PET-OMat-S (machine-learned potential) gives monoclinic Ag2AlInSe4 (No. 5) a volume of 27.1 Å³/atom.

r2SCAN gives Pt2FeNi2Si2 (C2/m) a volume of 12.7 Å³/atom.

rVV10 predicts that monoclinic ordered WS1.5Te0.5 (No. 8) has a volume of 20.7 Å³/atom.

PBEsol predicts that Zr4TiC4N (Imm2) has a volume of 12.0 Å³/atom.

r2SCAN predicts that triclinic Ag8SiGe3S12 (No. 1) has a volume of 22.0 Å³/atom.

HSE06 gives tetragonal Ba2Mn2Al5In (No. 139) a volume of 21.8 Å³/atom.

PBEsol gives Hf2FeN2 (I4/mmm) a volume of 11.3 Å³/atom.

SevenNet-0 (machine-learned potential) gives tetragonal Ti3Fe2In (No. 123) a volume of 15.3 Å³/atom.